DFT results

LDA run on Hg4Zn3Se2Te5 [R3m], +2.4% biaxial strain in the (11-20) plane finished: strain energy = 8.619 meV/atom, avg. in-plane stress (+ = tension) = 1.979 GPa
GFN1-xTB (tight binding) run on Al5 As1 Ga1 P5 [Cm], -2% biaxial strain in the (001) plane finished: strain energy = 7.925 meV/atom, avg. in-plane stress (+ = tension) = -2.996 GPa
r2SCAN run on Cd2 Pb1 Se1 Te2 [Cm], +1.5% uniaxial strain along [010] finished: strain energy = 0.762 meV/atom, σ_uniaxial (tensile > 0) = 0.443 GPa
optB86b-vdW run on Se2 Te1 [C2], -0.8% uniaxial strain along [010] (remark: doubtful: it relaxed to a cell whose proportions differ from the given one's by over 8%) finished: strain energy = 0.173 meV/atom, σ_uniaxial (tensile > 0) = -0.211 GPa
LDA run on Br2 O2 Sr2 Zn1 [C2/m], +1% biaxial strain in the (100) plane, other dimensions held finished: strain energy = 1.461 meV/atom, avg. in-plane stress (+ = tension) = 1.120 GPa
r2SCAN run on Br1 Cl1 I1 La1 [Pm], +1.12% shear strain between [100] and [010] finished: strain energy = 0.267 meV/atom, shear stress component = 0.237 GPa
LDA run on LN-type ZnTiO3, +3% biaxial strain in the (0001) plane finished: strain energy = 21.08 meV/atom, avg. in-plane stress (+ = tension) = 11.42 GPa
PBEsol+SOC run on ordered In0.5Al0.5Sb [P-4m2], -1% biaxial strain in the (001) plane finished: strain energy = 1.388 meV/atom, avg. in-plane stress (+ = tension) = -0.706 GPa
optB88-vdW run on ordered Ba0.5Ca0.5As [P-6m2], +2% uniaxial strain along [1-100] finished: strain energy = 2.185 meV/atom, σ_uniaxial (tensile > 0) = 1.122 GPa
r2SCAN run on ordered Sn0.2Ge0.8S0.2Se0.8 [R3m], -1% uniaxial strain along [0001] finished: strain energy = 0.106 meV/atom, σ_uniaxial (tensile > 0) = -0.148 GPa
GFN1-xTB (tight binding) run on 8H-SiC, +1% biaxial strain in the (0001) plane finished: strain energy = 3.404 meV/atom, avg. in-plane stress (+ = tension) = 4.761 GPa
optPBE-vdW run on ZrSe5 [Cmcm], -0.8% uniaxial strain along [001] finished: strain energy = 0.384 meV/atom, σ_uniaxial (tensile > 0) = -0.534 GPa
r2SCAN run on Ga2AlBP4 [Amm2], -4.5% uniaxial strain along [010] finished: strain energy = 22.00 meV/atom, σ_uniaxial (tensile > 0) = -8.800 GPa
PBEsol run on H4NF-III, +3% shear strain between [110] and [001] finished: strain energy = 0.331 meV/atom, shear stress component = 0.626 GPa
r2SCAN run on SrBi2S6 [P-31m], +1% uniaxial strain along [1-100] finished: strain energy = 0.274 meV/atom, σ_uniaxial (tensile > 0) = 0.303 GPa
WC run on ordered Cd0.25Zn0.75Se0.5Te0.5 [R3m], +2.25% uniaxial strain along [11-20], other dimensions held finished: strain energy = 3.159 meV/atom, σ_uniaxial (tensile > 0) = 1.656 GPa
PBEsol run on ordered RbKSe0.5S0.5 [Pmn2_1], +1% biaxial strain in the (010) plane, other dimensions held finished: strain energy = 0.959 meV/atom, avg. in-plane stress (+ = tension) = 0.450 GPa
HSE06 run on HgTe [F-43m], -1% uniaxial strain along [111] finished: strain energy = -0.282 meV/atom, σ_uniaxial (tensile > 0) = -0.426 GPa
MACE-MPA-0 (machine-learned potential) run on scheelite-type CaMoO4 [I4_1/a], -0.5% biaxial strain in the (110) plane finished: strain energy = 0.252 meV/atom, avg. in-plane stress (+ = tension) = -0.585 GPa
Stillinger-Weber (force field) run on ordered Cd0.4Hg0.4Zn0.2Se [R3m], +2.4% biaxial strain in the (10-10) plane, other dimensions held finished: strain energy = 11.82 meV/atom, avg. in-plane stress (+ = tension) = 2.837 GPa
r2SCAN+D3(BJ) run on In1 Te1 [R-3m], -0.8% biaxial strain in the (0001) plane finished: strain energy = 0.991 meV/atom, avg. in-plane stress (+ = tension) = -0.540 GPa
LDA run on AlSnTe3 [P-31m], -2% biaxial strain in the (0001) plane finished: strain energy = 9.105 meV/atom, avg. in-plane stress (+ = tension) = -2.407 GPa
Tersoff (force field) run on zinc blende GaN, +3% shear strain between [110] and [001] finished: strain energy = 4.102 meV/atom, shear stress component = 3.856 GPa
PBEsol run on wolframite InTaO4, +0.5% uniaxial strain along [010] finished: strain energy = 0.147 meV/atom, σ_uniaxial (tensile > 0) = 0.783 GPa
r2SCAN run on ordered Ge0.375Si0.625 [P-4m2], +3.6% biaxial strain in the (110) plane, other dimensions held finished: strain energy = 32.09 meV/atom, avg. in-plane stress (+ = tension) = 6.420 GPa
PET-OMAD-S (machine-learned potential) run on Al2 In3 N2 P3 [R3m], +2.4% uniaxial strain along [1-100], other dimensions held finished: strain energy = 4.985 meV/atom, σ_uniaxial (tensile > 0) = 3.426 GPa
PET-OMAD-S+D3(BJ) (machine-learned potential) run on 1T-SnSSe, +1% uniaxial strain along [11-20] (remark: doubtful: it relaxed to a cell whose proportions differ from the given one's by over 8%) finished: strain energy = 0.640 meV/atom, σ_uniaxial (tensile > 0) = 0.895 GPa
r2SCAN+D3(BJ) run on Au1 C2 N3 [Cmcm], -2.4% biaxial strain in the (001) plane finished: strain energy = 2.151 meV/atom, avg. in-plane stress (+ = tension) = -1.130 GPa
CHGNet 0.3.0 (machine-learned potential) run on wurtzite ZnTe, +5.4% shear strain between [1-100] and [11-20] finished: strain energy = 1.926 meV/atom, shear stress component = 0.379 GPa
PET-MAD-S 1.6 (machine-learned potential) run on scheelite ZrGeO4, -1.5% biaxial strain in the (001) plane finished: strain energy = 7.166 meV/atom, avg. in-plane stress (+ = tension) = -7.446 GPa
WC run on Al5 As5 Ga1 Sb1 [P3m1], -4.5% biaxial strain in the (0001) plane finished: strain energy = 49.80 meV/atom, avg. in-plane stress (+ = tension) = -7.612 GPa
r2SCAN run on InBPSb [R3m], -1.5% uniaxial strain along [0001], other dimensions held finished: strain energy = 3.086 meV/atom, σ_uniaxial (tensile > 0) = -2.948 GPa